Formula; Symmetry; Method; Formation energy [eV per atom]; lab value
Na2SO4; #82; r²SCAN; -1.88; Na2SO4 (Fddd): formation enthalpy = -1387.1 kJ/mol (298.15 K)
La3GeI5; P21/m; HSE06+D3; -1.51; -
Nb2Ra2O7; #36; r²SCAN; -3.10; -
Ni4Ba3P4H2; #99; r²SCAN; -0.81; -
MoLiSe2; #2; r²SCAN; -0.91; -
MnMgNaGe2; #129; r²SCAN; -0.12; -
GeTeS; #24; r2SCAN+rVV10; -0.19; -
NiK2S2; #71; r2SCAN+rVV10; -1.04; -
TlAuC4N4; #12; r²SCAN; 0.49; -
MoSnO4; #9; r²SCAN; -1.87; -
Ru4LaB4; #86; r²SCAN; -0.53; -
Ge2Sb2Se3S2; #8; optB86b-vdW; -0.27; -
Sn2PtK2; #65; r2SCAN+rVV10; -0.36; -
BaPd3As2; P6/mmm; r²SCAN; -0.64; -
Ta2CdBi2O9; #139; r²SCAN; -2.18; -
CrCoF6; #2; r2SCAN+U; -2.59; -